Computed values

α-GaN, gallium vacancy paired with interstitial hydrogen, charge -1, spin 1/2, about C1 symmetry, nucleus: Ga with 4 N at 1.93 to 1.96 Å, 1.93 Å from the atom with the most spin | r2SCAN on HSE06 geometries | nuclear quadrupole coupling constant (NQCC) of gallium-69: 13.1 MHz | Voronoi spin population of the atom: -0.007 electrons